Hf2BSe (R-3m) by r2SCAN => ε″ (interband, 0.5 eV) 0.00, ε″ (interband, 0.75 eV) 0.30, ε″ (interband, 1 eV) 4.8, ε″ (interband, 1.25 eV) 5.8, ε″ (interband, 1.5 eV) 6.5, ε″ (interband, 2 eV) 9.9
Ta3W (P2/m) by r2SCAN => ε″ (interband, 0.5 eV) 74, ε″ (interband, 0.75 eV) 29, ε″ (interband, 1 eV) 14, ε″ (interband, 1.25 eV) 9.3, ε″ (interband, 1.5 eV) 9.3, ε″ (interband, 2 eV) 14
tetragonal Al5 Co1 Zr1 (P4/mmm) by r2SCAN => ε″ (interband, 0.5 eV) 19, ε″ (interband, 0.75 eV) 24, ε″ (interband, 1 eV) 16, ε″ (interband, 1.25 eV) 16, ε″ (interband, 1.5 eV) 19, ε″ (interband, 2 eV) 16
trigonal Ge1 Si1 Ta1 (P3_212) by r2SCAN => ε″ (interband, 0.5 eV) 36, ε″ (interband, 0.75 eV) 20, ε″ (interband, 1 eV) 16, ε″ (interband, 1.25 eV) 22, ε″ (interband, 1.5 eV) 17, ε″ (interband, 2 eV) 20
tetragonal As1 Pd2 Pt1 Sr1 (P4/nmm) by r2SCAN => ε″ (interband, 0.5 eV) 42, ε″ (interband, 0.75 eV) 39, ε″ (interband, 1 eV) 22, ε″ (interband, 1.25 eV) 22, ε″ (interband, 1.5 eV) 21, ε″ (interband, 2 eV) 16
rhombohedral C3 O1 S4 Sc8 (R-3m) by r2SCAN => ε″ (interband, 0.5 eV) 5.2, ε″ (interband, 0.75 eV) 1.4, ε″ (interband, 1 eV) 0.94, ε″ (interband, 1.25 eV) 0.64, ε″ (interband, 1.5 eV) 0.87, ε″ (interband, 2 eV) 3.9
monoclinic Ba1 Cu2 Ga2 (C2/c) by r2SCAN => ε″ (interband, 3 eV) 11, ε″ (interband, 5 eV) 5.6
Ba4PdCu3 (Pmm2) by r2SCAN => ε″ (interband, 0.5 eV) 28, ε″ (interband, 0.75 eV) 20, ε″ (interband, 1 eV) 21, ε″ (interband, 1.25 eV) 19, ε″ (interband, 1.5 eV) 18, ε″ (interband, 2 eV) 10
tetragonal B2 Ir5 Sc2 Ta1 (P4/mbm) by r2SCAN => ε″ (interband, 0.5 eV) 15, ε″ (interband, 0.75 eV) 11, ε″ (interband, 1 eV) 9.8, ε″ (interband, 1.25 eV) 12, ε″ (interband, 1.5 eV) 13, ε″ (interband, 2 eV) 24
orthorhombic Ag6 Au6 Ca1 (Immm) by r2SCAN => ε″ (interband, 3 eV) 5.4, ε″ (interband, 5 eV) 4.8
Rb(O2)2 (Cmce) by r2SCAN => ε″ (interband, 3 eV) 0.00, ε″ (interband, 5 eV) 0.01
tetragonal Au1 Pa1 Ru2 (P4/mmm) by r2SCAN => ε″ (interband, 3 eV) 23, ε″ (interband, 5 eV) 16
tetragonal Cu1 Nb1 Ti1 (P4/nmm) by r2SCAN => ε″ (interband, 0.5 eV) 40, ε″ (interband, 0.75 eV) 39, ε″ (interband, 1 eV) 30, ε″ (interband, 1.25 eV) 46, ε″ (interband, 1.5 eV) 37, ε″ (interband, 2 eV) 26
orthorhombic Mo3 Ta3 W2 (Immm) by r2SCAN => ε″ (interband, 3 eV) 21, ε″ (interband, 5 eV) 20
Sr2Cu3Ge5 (Ibam) by r2SCAN => ε″ (interband, 0.5 eV) 77, ε″ (interband, 0.75 eV) 41, ε″ (interband, 1 eV) 35, ε″ (interband, 1.25 eV) 18, ε″ (interband, 1.5 eV) 17, ε″ (interband, 2 eV) 16
monoclinic N2 Sn1 Te2 (C2/m) by r2SCAN+rVV10 => ε″ (interband, 3 eV) 8.6, ε″ (interband, 5 eV) 8.0
orthorhombic Pd1 Zn5 (Pmmn) by r2SCAN => ε″ (interband, 3 eV) 9.4, ε″ (interband, 5 eV) 5.9
tetragonal Bi1 Mg2 Pd5 (I4/mmm) by r2SCAN => ε″ (interband, 3 eV) 9.6, ε″ (interband, 5 eV) 5.9
monoclinic V5 W7 (C2/m) by r2SCAN => ε″ (interband, 0.5 eV) 53, ε″ (interband, 0.75 eV) 38, ε″ (interband, 1 eV) 31, ε″ (interband, 1.25 eV) 30, ε″ (interband, 1.5 eV) 29, ε″ (interband, 2 eV) 24
tetragonal Mo1 Nb2 Ti1 (P4/mmm) by r2SCAN => ε″ (interband, 0.5 eV) 135, ε″ (interband, 0.75 eV) 57, ε″ (interband, 1 eV) 30, ε″ (interband, 1.25 eV) 24, ε″ (interband, 1.5 eV) 27, ε″ (interband, 2 eV) 24
hexagonal Co5 Hf1 (P6/mmm) by r2SCAN => ε″ (interband, 3 eV) 16, ε″ (interband, 5 eV) 8.0
orthorhombic Ga5 Sn1 Sr2 (Cmcm) by r2SCAN => ε″ (interband, 0.5 eV) 43, ε″ (interband, 0.75 eV) 31, ε″ (interband, 1 eV) 26, ε″ (interband, 1.25 eV) 29, ε″ (interband, 1.5 eV) 29, ε″ (interband, 2 eV) 26
orthorhombic Co1 Fe2 Si1 (Pmmm) by r2SCAN => ε″ (interband, 3 eV) 17, ε″ (interband, 5 eV) 7.6
tetragonal As4 Ga3 Zn1 (I-42m) by r2SCAN => ε″ (interband, 3 eV) 6.6, ε″ (interband, 5 eV) 17